First-principles data

F on O's site in amorphous In-Ga-Zn oxide (In:Ga:Zn = 3:1:2) by HSE06 (relaxed in HSE06) (remark: a learned potential made the glass; not checked against measurements; the sites that gave a value needn't be typical; some of the neutral vacancies are shallow in r2SCAN, and may ionise in a larger cell) -> standard deviation over sites of the Fermi level, counted upwards from the conduction band minimum, at which the ion takes two electrons and parts into a neutral O vacancy and a distant ion (charge +1) 0.29 eV
substitutional Cl at the O site in a-InGaZnO with In:Ga:Zn = 2:1:2 by HSE06 (relaxed in HSE06) (remark: a learned potential made the glass; not checked against measurements; some of the neutral vacancies are shallow in r2SCAN, and may ionise in a larger cell) -> standard deviation over sites of the Fermi level, counted upwards from the conduction band minimum, at which the ion takes two electrons and parts into a neutral O vacancy and a distant ion (charge +1) 0.28 eV
Cl occupying the oxygen site in underdense a-InGaZnO4 (ρ = 4.75 g cm⁻³) by DD-PBE0 (remark: a learned potential made the glass; not checked against measurements; the sites that gave a value needn't be typical) -> standard deviation over sites of the Fermi level, counted upwards from the conduction band minimum, at which the ion takes two electrons and parts into a neutral O vacancy and a distant ion (charge +1) 0.21 eV